Computed values

A C dopant on an O site next to a Zr dopant on a Hf site (C(O)–Zr(Hf)) in ferroelectric orthorhombic HfO2 (charge +1, spin 1/2, on the O site with 4 Hf at a mean 2.18 Å, about C1 symmetry, nucleus: Hf with 6 O at 2.02 to 2.35 Å and 1 C at 2.52 Å, 2.52 Å from the atom with the most spin) was studied in DFT-HSE06 (remark: the electron may be partly the host's own; the isotropic part lacks core polarization), where its A_iso(¹⁷⁷Hf) equals 28.4 MHz and its dipolar ¹⁷⁷Hf hyperfine coupling constant T (A∥ = a_iso + 2T) equals 6.90 MHz.